compound, case, theory, remark, result
amorphous SiO2 with 4.1 OH per nm², "reaction [C8H10O2Si]H* + RuO4 → [C8H10O2Si]ORuO2(OH)* at a full inhibitor layer of trimethoxy(phenyl)silane (bound by SiPh(OMe)3 + H* → SiC8H11O2* + CH4O; 2.1 per nm²), 1.45 nm² cell, gas at 10 Pa", transition-state theory on r²SCAN+rVV10, not checked against measurements; one patch of a glass that a learned potential made; the slab has a lower form; with estimated vibrations, "common logarithm of the net per-site reaction rate in s⁻¹ at 150 °C, competition from other reactions ignored -2.5; common logarithm of the net per-site reaction rate in s⁻¹ at 250 °C, competition from other reactions ignored -2.1; common logarithm of the net per-site reaction rate in s⁻¹ at 350 °C, competition from other reactions ignored -1.8"
"clean (010) surface of orthorhombic NiSi (Pnma, b < a and b < c)", "reaction [C6H5N]H* + HfCl4 → [C6H5N]HfCl3* + HCl at a full inhibitor layer of aniline (bound by aniline → C6H6N* + H*; 2.7 per nm²), surface cell area 1.13 nm², p = 10 Pa", transition-state theory on r²SCAN+rVV10, "not checked against measurements; from a constrained structure, not a true saddle; other bonds change too; the slab has a lower form; with estimated vibrations", "common logarithm of the net per-site reaction rate in s⁻¹ at 150 °C, competition from other reactions ignored -12.5; common logarithm of the net per-site reaction rate in s⁻¹ at 250 °C, competition from other reactions ignored -10.0; common logarithm of the net per-site reaction rate in s⁻¹ at 350 °C, competition from other reactions ignored -8.6"
amorphous Al2O3 film surface with an areal OH density of 7.2/nm², "reaction [C6H5O]* + MoCl5 → Cl* + [C6H5O]MoCl4 at a full inhibitor layer of phenol (bound by phenol + OH* → C6H5O* + H2O; 3.6 per nm²), less one molecule per cell,, surface cell area 1.11 nm², p = 10 Pa", transition-state theory on r²SCAN+rVV10, "not checked against measurements; from a constrained structure, not a true saddle; one patch of a glass that a learned potential made; the products lie above the transition state; the separated products may be too high; the slab has a lower form; with estimated vibrations", "common logarithm of the net per-site reaction rate in s⁻¹ at 250 °C, competition from other reactions ignored 2.3; common logarithm of the net per-site reaction rate in s⁻¹ at 400 °C, competition from other reactions ignored 1.7; common logarithm of the net per-site reaction rate in s⁻¹ at 550 °C, competition from other reactions ignored 1.3"
amorphous HfO2 film surface with an areal OH density of 6.7/nm², "reaction O-[C3H9Si]* + MoO2Cl2 → O-MoOCl2(O[C3H9Si])* at a full inhibitor layer of (dimethylamino)trimethylsilane (bound by SiMe3(NMe2) + H* → SiC3H9* + C2H7N; 2.5 per nm²), surface cell area 1.19 nm², p = 10 Pa", transition-state theory on HSE06-D3(BJ)//r²SCAN+rVV10, "not checked against measurements; an unconfirmed saddle; one patch of a glass that a learned potential made; the product can fall back, so it assumes a further step that takes 1 s; with estimated vibrations", "common logarithm of the net per-site reaction rate in s⁻¹ at 250 °C, competition from other reactions ignored -5.0; common logarithm of the net per-site reaction rate in s⁻¹ at 400 °C, competition from other reactions ignored -5.9; common logarithm of the net per-site reaction rate in s⁻¹ at 550 °C, competition from other reactions ignored -7.3"
a-Si3N4 with an areal density of 4.3 per nm² for NH2 and 4.3 per nm² for NH, "reaction [C5H7O2]* + Ru(EtCp)(dmpd) → dmpd* + [C5H7O2]Ru(EtCp) (Ru(EtCp)(dmpd) = (2,4-dimethylpentadienyl)(ethylcyclopentadienyl)ruthenium) at a full inhibitor layer of acetylacetone (enol) (bound by Hacac + NH2* → C5H7O2* + NH3; 3.4 per nm²), less one molecule per cell,, surface cell area 1.16 nm², p = 10 Pa", transition-state theory on optB88-vdW//r²SCAN+rVV10, "not checked against measurements; crowded by its periodic images; from a constrained structure, not a true saddle; its edge-sharing tetrahedra may be unusually reactive; one patch of a glass that a learned potential made; the final products' energy is unknown; the slab has a lower form; with estimated vibrations", "common logarithm of the net per-site reaction rate in s⁻¹ at 150 °C, competition from other reactions ignored -71.9; common logarithm of the net per-site reaction rate in s⁻¹ at 250 °C, competition from other reactions ignored -58.3; common logarithm of the net per-site reaction rate in s⁻¹ at 350 °C, competition from other reactions ignored -49.0"
Ru(0001) (clean surface), "reaction RuO4 → RuO3* + O* at a full inhibitor layer of acetylacetone (enol) (bound by Hacac → C5H7O2* + ½ H2; 2.5 per nm²), less one molecule per cell,, surface cell area 1.57 nm², p = 10 Pa", transition-state theory on r²SCAN+rVV10, not checked against measurements; other bonds change too; with estimated vibrations, "common logarithm of the net per-site reaction rate in s⁻¹ at 150 °C, competition from other reactions ignored 4.3; common logarithm of the net per-site reaction rate in s⁻¹ at 250 °C, competition from other reactions ignored 4.3; common logarithm of the net per-site reaction rate in s⁻¹ at 350 °C, competition from other reactions ignored 4.2"
(110)-oriented W with a (2×1) superstructure of O in threefold hollows (one O per two surface W atoms), "reaction Hf(NMe2)4 → Hf(NMe2)3* + NMe2* (Hf(NMe2)4 = tetrakis(dimethylamido)hafnium), surface cell area 1.13 nm², p = 10 Pa", transition-state theory on r²SCAN+rVV10, "this method missed its lab check on sticking probabilities; no saddle was found; the adsorbed molecule has a nearly broken bond; the product can fall back, so it assumes a further step that takes 1 s", "common logarithm of the net per-site reaction rate in s⁻¹ at 150 °C, competition from other reactions ignored 4.1; common logarithm of the net per-site reaction rate in s⁻¹ at 250 °C, competition from other reactions ignored 4.1; common logarithm of the net per-site reaction rate in s⁻¹ at 350 °C, competition from other reactions ignored 4.0; common logarithm of the net per-site reaction rate in s⁻¹ at 450 °C, competition from other reactions ignored 1.8"
clean TiN (100) facet, "reaction RuCp2 → C10H9Ru* + H* (by C-H scission, on the surface's metal atoms; RuCp2 = bis(cyclopentadienyl)ruthenium) at a full inhibitor layer of 3-hexyne (bound by hexyne → C6H9* + ½ H2; 2.8 per nm²), less one molecule per cell,, surface cell area 1.78 nm², p = 10 Pa", transition-state theory on optB88-vdW//r²SCAN+rVV10, not checked against measurements; assumes that the H is carried off; with estimated vibrations, "common logarithm of the net per-site reaction rate in s⁻¹ at 150 °C, competition from other reactions ignored -7.0; common logarithm of the net per-site reaction rate in s⁻¹ at 250 °C, competition from other reactions ignored -5.5; common logarithm of the net per-site reaction rate in s⁻¹ at 350 °C, competition from other reactions ignored -4.6"
Mo(110) (clean surface), "reaction C6H6 → C6H5* + H* (by C-H scission), surface cell area 1.12 nm², p = 10 Pa", transition-state theory on optB88-vdW//r²SCAN+rVV10, r2SCAN+rVV10 missed its lab check on sticking probabilities; assumes that the H is carried off, "common logarithm of the net per-site reaction rate in s⁻¹ at 150 °C, competition from other reactions ignored 4.1; common logarithm of the net per-site reaction rate in s⁻¹ at 250 °C, competition from other reactions ignored 4.4; common logarithm of the net per-site reaction rate in s⁻¹ at 350 °C, competition from other reactions ignored 4.4; common logarithm of the net per-site reaction rate in s⁻¹ at 450 °C, competition from other reactions ignored 4.3"
Cu(111) (clean surface), "reaction Ru(EtCp)2 → Ru(EtCp)* + EtCp* (Ru(EtCp)2 = bis(ethylcyclopentadienyl)ruthenium) at a full inhibitor layer of 1,3-dimethylimidazol-2-ylidene (bound by IMe → C5H7N2* + ½ H2; 3.4 per nm²), surface cell area 1.48 nm², p = 10 Pa", transition-state theory on r²SCAN+rVV10, "not checked against measurements; a surface atom is drawn up, over an unknown barrier; from a constrained structure, not a true saddle; the final products' energy is unknown; with estimated vibrations", "common logarithm of the net per-site reaction rate in s⁻¹ at 150 °C, competition from other reactions ignored -42.3; common logarithm of the net per-site reaction rate in s⁻¹ at 250 °C, competition from other reactions ignored -34.3; common logarithm of the net per-site reaction rate in s⁻¹ at 350 °C, competition from other reactions ignored -28.8"